The reaction PHC(CH3)3* → PC(CH3)3* + H* (decomposition of an adsorbed fragment; the group's H moves to a surface Ge atom that is three or more bonds from its site, and its P atom bonds to a surface Ge atom that is two bonds from its site) at the two atoms of one dimer (Ge-PHC(CH3)3 and Ge-H) on Si(001) 2×1 surface with the first layer replaced by Ge, without co-adsorbates (2.36 nm² surface cell) was studied in rev-vdW-DF2//r2SCAN+rVV10 (remark: not checked against measurements), where its ΔrE equals 0.28 eV.

the reaction Rh(CH3C(O)CC(CH3)O)(acac)* → Rh(acac)* + CH3C(O)CC(CH3)O* on Al/Rh-terminated RhAl(110) (acac: acetylacetonate) was studied in rev-vdW-DF2 (remark: this method puts whole depositions too far uphill), where its reaction energy relative to isolated adsorbed species, without coadsorbate interactions equals -0.26 eV.